First-principles data

Crystal	System	Theory	Remark	out-of-plane polarization ratio P_mid-film/P_bulk [%]
short-circuited ZrN(111)/Pca2_1-ZrO₂(001)/ZrN(111) heterostructure with each electrode terminated by its Zr plane	8 cation layers, rock-salt ZrN strained to match the film, abrupt interfaces, single domain, polarization referenced to cubic fluorite	r2SCAN+rVV10	not checked against measurements; the electrode is strained by up to 6.2%; a band edge is near the Fermi level in r2SCAN+rVV10, so carriers may spill into the film	88
a shorted capacitor of tetragonal (P4mm) PbZr0.5Ti0.5O3 (001) between Cu(001) electrodes	17 cation planes thick, ending in (Zr,Ti)O2, ordered alloy, fcc Cu strained to fit the film, abrupt single-domain model	r2SCAN+rVV10	not checked against measurements	92
(001)-oriented SrRuO₃/P4mm-PbTiO₃/SrRuO₃ heterostructure with SrO-terminated electrodes under short-circuit boundary conditions	ferroelectric thickness 17 cation layers, TiO₂ terminal planes, cubic perovskite SrRuO₃ contacts strained to match the film, ideally abrupt interfaces, one domain	r2SCAN+rVV10	not checked against measurements; carriers spilled into the film in r2SCAN+rVV10, so barriers and fields reflect a pinned band edge, not the interface	50
Pt(111)/w-Al₀.₆₇Sc₀.₃₃N(0001)/Pt(111) capacitor in short circuit	8 cation planes thick, ordered alloy with zigzag chains of the rarer cation, fcc Pt strained to fit the film, abrupt single-domain model, with 1/3 H added for each outermost cation at its top interface, polarized toward the top interface	r2SCAN+rVV10	not checked against measurements	101
a shorted capacitor of tetragonal (P4mm) KNbO3 (001) between Ru-ended RuAl(001) electrodes	17 cation planes thick, ending in KO, CsCl-type RuAl strained to fit the film, abrupt single-domain model	r2SCAN+rVV10	not checked against measurements; the electrode is strained by up to 5.8%; carriers spilled into the film in r2SCAN+rVV10, so barriers and fields reflect a pinned band edge, not the interface	88
short-circuited TiN(111)/Pca2_1-Hf₀.₅Zr₀.₅O₂(001)/TiN(111) heterostructure with each electrode terminated by its Ti plane	ordered-alloy film of 8 cation layers, rocksalt TiN strained to the film lattice, monodomain with sharp interfaces, P relative to cubic fluorite, 1/2 F added per outermost cation at the top interface, P directed away from the top electrode	r2SCAN+rVV10	not checked against measurements	97
Al(111)/w-Al₀.₆₇Sc₀.₃₃N(0001)/Al(111) capacitor in short circuit	8 cation planes thick, ordered alloy with zigzag chains of the rarer cation, fcc Al strained to fit the film, abrupt single-domain model, with 2/3 N added for each outermost cation at its top interface, polarized toward the top interface	r2SCAN+rVV10	not checked against measurements; an electrode reconstructed	101
a shorted capacitor of tetragonal (P4mm) BaTiO3 (001) between Pt(001) electrodes	25 cation planes thick, ending in TiO2, fcc Pt strained to fit the film, abrupt single-domain model	r2SCAN+rVV10	not checked against measurements; carriers spilled into the film in r2SCAN+rVV10, so barriers and fields reflect a pinned band edge, not the interface	85